Computed values

A neutral V_Sb center (4-fold site) in Ba2Pd4GaSb3 (P-4m2, tetragonal) (30-site supercell) was studied in HISS, where its DOS within ~0.4 eV of E_F equals 0.452 states/eV per atom.
Within HSE06, Fe3RuP4 (C2) is found to have a DOS within ~0.4 eV of E_F of 0.279 states/eV per atom, an arithmetic mean of the Voigt and Reuss shear moduli of 81.51 GPa, a Hill Young's modulus E_H of 216.4 GPa, a frequency of the highest optical mode at Γ in the computed cell of 512.7 cm⁻¹, a ΔE_mix vs. Immm RuP and Immm FeP of 23.69 meV per atom and a Poisson's ratio (Voigt–Reuss–Hill average) of 0.327.
A neutral W_V center in VW4CN4 (P3m1, trigonal) (40-site supercell) was studied in PBEsol, where its DOS within ~0.4 eV of E_F equals 0.412 states/eV per atom.
A neutral Mo_Zr center in ZrNbMo (Imma, orthorhombic) (36-site supercell) was studied in vdW-DF2, where its DOS within ~0.4 eV of E_F equals 0.989 states/eV per atom.
A neutral V_Ag center in BaAgGa6 (P4/mmm, tetragonal) (32-site supercell) was studied in HSE06 (remark: doubtful: the average over energy may be far from the value at the Fermi level itself, and can even change the other way), where its DOS within ~0.4 eV of E_F equals 0.253 states/eV per atom.
A neutral Nb_Ti center in TiNb3CN3 (Pm-3m, cubic) (32-site supercell) was studied in HSE06, where its DOS within ~0.4 eV of E_F equals 0.372 states/eV per atom.
Within HISS, a neutral Cu_Si center in SrCuGaSi2 (I-4m2, tetragonal) (25-site supercell) is found to have a DOS within ~0.4 eV of E_F of 0.167 states/eV per atom.
Within HSE06, a neutral N_i center in MnRhAsO (P4/nmm, tetragonal) (32-site supercell) is found to have a DOS within ~0.4 eV of E_F of 0.141 states/eV per atom, a spin polarisation in the vicinity of the Fermi level of 15.05 %, a total spin magnetic moment of the cell of 2.162 Bohr magnetons and a max. atomic spin moment m_s of 4.227 Bohr magnetons.